DFT results

zirconium tin nitride (Zr3SnN) (space group Cmcm); HSE06 hybrid DFT; density of states within about 0.2 eV of the Fermi energy 0.341 states/eV per atom
beryllium cadmium oxide (BeCd2O3) (space group Cmc2_1), (1 1 0) slab, 15.0 Å thick film; SevenNet-l3i5 (machine-learned potential); E_surf 1.6 J/m2
barium bismuth iodide (Ba4BiI5) (space group Immm), (1 0 0) slab, 10.3 Å thick film; HSE12s; E_vac − E_CBM 2.2 eV
Hf4NbN5 (space group I4/m); WC; density of states within about 0.4 eV of the Fermi energy 0.268 states/eV per atom
intermetallic MnFe2Ni3 (space group P4/mmm), (1 0 1) slab, 7.2 Å thick film; HSE06 hybrid DFT; net magnetization 2.1 μ_B/atom
intermetallic HfZnAl2 (space group P4/mmm), Cu_{Zn}, 1/8 substitution; WC; density of states within about 0.4 eV of the Fermi energy 0.266 states/eV per atom
titanium silicide (Ti5Si) (space group Cmmm), Mo_{Ti} (site 1 of 3), 1/30 substitution; r2SCAN meta-GGA; ΔE_sub 0.4 eV
InGeO3 (space group P-31m), (10-10) slab, 18.5 Å thick film; r2SCAN meta-GGA; E_vac − E_CBM 4.1 eV
FeAl2 (space group Fd-3m), Sn substituting for Al (14-fold site), 1 in 16; PBEsol+DMFT; maximum long-time d-shell magnetic moment in the paramagnetic phase 0.370 μB; largest instantaneous d-shell magnetic moment 1.705 μB
cadmium mercury oxide (Cd2HgO3) (space group R-3m); HSE06 hybrid DFT; cell length a 3.437 angstrom; cell length c 26.73 angstrom; density 8.627 g/cm³; ⟨dNN⟩ 2.146 angstrom; minimum interatomic distance 1.962 angstrom
Sn3SiSe6O2 (space group C222); DFT-LDA (remark: doubtful: it includes the strain energy of another functional's geometry); enthalpy of mixing ΔH_mix from the C222 end members Sn3SiO8 and Sn3SiSe8 92.57 meV atom⁻¹
intermetallic RuPtZnAl (space group F-43m), (1 1 0) slab, 8.5 Å thick film; DFT (PBEsol) (remark: doubtful); density of states within about 0.2 eV of the Fermi energy 0.667 states/eV per atom
calcium niobium platinum germanide (Ca2NbPt3Ge4) (space group C222), Al_{Ge} (site 3 of 3), 1/12 substitution; r2SCAN meta-GGA; ΔE_sub 0.6 eV
H2MnAsO5 (space group C2/c), neutral Mn vacancy, 36-atom cell, from the pure elements; HSE06 hybrid DFT (remark: not the ground state; doubtful: it includes the strain energy of another functional's geometry); formation enthalpy 9.7 eV
palladium antimonide (Pd3Sb2) (space group Ibam), (0 1 0) slab, 21.7 Å thick film; DFT-LDA; E_vac − EF 4.7 eV
tungsten molybdenum sulfide (WMo4S10) (space group Cm); PET-OMat-S+D3(BJ) (machine-learned potential); lowest zone-centre optic mode frequency (negative when imaginary) 70.02 cm-1
WMoS4 (space group Cmm2), sheet, 3 layers; r2SCAN+D3(BJ); cleavage energy Ecl 0.4 J/m2
La6CO5 (space group C2/m), V_{La}× (site 2 of 2), 36-atom cell, chemical potentials of the pure elements; HSE06 hybrid DFT (remark: doubtful: it includes the strain energy of another functional's geometry); formation enthalpy 2.1 eV
TaW6, (10-10) film, about 10 Å thick ({541} on the underlying cubic axes), with Nb for the outermost W; HSE06 hybrid DFT; E_vac − EF 4.3 eV
intermetallic Ni4Cu3 (space group I4/mmm); r2SCAN meta-GGA; density of states within about 0.4 eV of the Fermi energy 0.854 states/eV per atom; spin polarization P close to the Fermi level -64.29 %; largest local magnetic moment (spin contribution) 0.679 μB
tetragonal spinel ZnV2O4, Ni_{V}, 1/8 substitution; r2SCAN meta-GGA (remark: not the ground state; doubtful: the cell's symmetry or starting geometry may have kept it from a lower structure); relative change in volume per atom -0.285 %
intermetallic VGa3 (space group I4/mmm); DFT (PBEsol); E_form -0.2 eV per atom
calcium ruthenium oxide (CaRu2O6) (space group P-31m); SOGGA; calculated energy gap 0.0 eV
Cd2Hg2STe3 (space group R3m); DFT (PBEsol); E_form -0.3 eV per atom